Computed values

LiGaSe2 (Pna21, #33), on the r2SCAN structure by HISS => calculated direct gap Eg^dir 3.62 eV; vs measured: band gap 3.34 eV (single crystal, 298 K)